| Formula | Space group | System | Theory | Remark | Result |
|---|---|---|---|---|---|
| α-quartz SiO2(10-10) with 7.6 vicinal silanols per nm² | - | band of the antisymmetric Si-C stretch of CH3 bonded to Si (mixed with the rock of CH3 bonded to Si; one mode per cell) at the reacting site after the step O-H* + SiMe3(NMe2) → O-SiMe3* + HNMe2, 1.3 nm² cell | HSE06-D3(BJ) | such values missed their lab check in r2SCAN+rVV10; the product may have lower forms; less sure, as it couples to atoms that were held | harmonic wavenumber 699 cm-1 |
| wurtzite AlN | - | Na substitutional on Al, N↑ − N↓ equivalent to 1 μB at q = -1 and 0 μB at q = -2 | r²SCAN | such energies were too low in their lab check | vertical emission energy if radiative (electron capture at charge -1) 2.91 eV; vertical photoionization energy (electron release from charge -2) 3.91 eV; vertical emission energy if radiative (hole capture at charge -2) 1.00 eV; vertical photoionization energy (hole release from charge -1) 2.00 eV |
| HfZrO4 | Pc | Cr on Hf's site, polar orthorhombic phase, Hf and Zr in alternate (001) planes, charge +1, spin 1/2, about C1 symmetry, nucleus: O with 1 Cr at 1.83 Å, 1 Hf at 2.09 Å and 1 Zr at 2.24 Å, 1.83 Å from the atom with the most spin | HSE06 | may be spin-contaminated | net p spin on the atom (in its PAW sphere) -0.010 electrons |
| the aqueous cleavage of the Si-O bond of Si(OH)3-OSi(OSiH3)3 (a cluster model of SiO2) by acid hydrolysis with H3O⁺ | - | 3 further explicit waters, etchant at 1 mol/L, associative path | ωB97M-V/C-PCM//B3LYP-D4 | this method missed its lab check; the change with temperature is unreliable; probably too high, as the hydronium must stay beside the bond | log10 of the Eyring rate per bond in s⁻¹ (80 °C, 1 mol/L of etchant) -2.1; log10 of the Eyring rate per bond in s⁻¹ (160 °C, 1 mol/L of etchant) -1.4 |
| the reaction AlH(CH3)2I* + Cu* → Al(CH3)2I* + CuH* on Al/Cu-terminated θ-CuAl2(101) | - | - | harmonic transition-state theory on optB88-vdW//rev-vdW-DF2 | the same calculation in rev-vdW-DF2 missed its lab check on barriers; a bond is so stretched that an adsorbate may be little more than its pieces; further bonds break past the saddle | log10 of the forward rate constant in s⁻¹ (200 °C, per site at unit coverages) 8.8; log10 of the forward rate constant in s⁻¹ (300 °C, per site at unit coverages) 9.6; log10 of the forward rate constant in s⁻¹ (400 °C, per site at unit coverages) 10.2 |
| wurtzite GaN | - | defect pair of the N vacancy and a Ca substitutional on Ga, charge +1, spin 1/2, about Cs symmetry, nucleus: Ga with 4 N at 1.92 to 1.99 Å, 5.31 Å from the atom with the most spin, mean of 2 alike | DD-PBE0 on HSE06 geometries | rough, as it's sensitive to the k-mesh; the isotropic part lacks core polarization | isotropic ⁶⁹Ga hyperfine coupling a 22.7 MHz; axial ⁶⁹Ga hyperfine coupling b (A∥ = a + 2b) 1.57 MHz |
| SiO₂/4H-SiC structure (polar faces) after nitridation | - | Si atom (bonded to 2 N at 1.78 to 1.82 Å and 2 C at 1.92 to 1.95 Å; 2.5 Å from the defect's centre; 1.3 Å into the 4H-SiC from the interface at the C face (000-1) of 4H-SiC) at an O vacancy (charge 0; 0.6 Å into the amorphous SiO2 from the interface at the C face (000-1) of 4H-SiC) in a stack | HSE06 | one small model of the interface; a lower structure may be missing | intrinsic-atomic-orbital (IAO) charge of Si (ground state) 1.25 e |
| reaction Pt(MeCp)(CH3)3* → Pt(cyclo[C(CH2)CHCHCHCH])(CH3)3* + H* on Pt(111) | - | - | RPBE//rev-vdW-DF2 | this method puts whole depositions too far uphill; an adsorbate's ring lies on the surface, and has nearly left its metal | reaction energy (each species adsorbed separately) -0.23 eV |
| SnCl₄/Si(111):H, with each top-layer Si bonded to a single H | - | molecular adsorption, coverage 0.87 nm⁻² | rev-vdW-DF2//r2SCAN+rVV10 | not checked against measurements | adsorption energy (negative if bound) -0.33 eV |
| silylation Pt(CH₃)₂(cod) + SiH₂Cl₂ = Pt(SiHCl₂)(CH₃)(cod) + CH₄, gas phase | - | cod: 1,5-cyclooctadiene | ωB97X-D3(BJ) | - | reaction entropy at 298 K and 1 bar -23.6 J/(mol K); zero-point contribution to the reaction enthalpy 1.9 kJ/mol |
| amorphous GeO2 | - | one H2O molecule, at one cell's lowest site, centred 2.4 Å from the nearest atom of the undisturbed glass, closest contact H to O 1.77 Å, at rest | r2SCAN+rVV10 | a learned potential made the glass | harmonic wavenumber of the guest with the glass held still (7th highest mode) 290 cm-1; harmonic wavenumber of the guest with the glass held still (8th highest mode) 260 cm-1; harmonic wavenumber of the guest with the glass held still (9th highest mode) 160 cm-1 |
| unpassivated a-InGaZnO₄ | - | one impact of a neutral 25 eV Ar atom, normal incidence, impact line 0.86 Å from an O atom 2.0 Å below the top and 1.02 Å from a Zn atom 2.0 Å below the top, slab at 0 K | r2SCAN molecular dynamics | one trajectory, not a mean; a learned potential made the glass | greatest depth of the Ar (below the host's highest atom, negative above it) 1.12 Å; closest approach of the projectile to any Ga atom 2.60 Å; closest approach of the projectile to any In atom 3.22 Å; closest approach of the projectile to any O atom 1.73 Å; closest approach of the projectile to any Zn atom 1.55 Å; greatest recoil energy of any of the slab's O atoms 4.19 eV |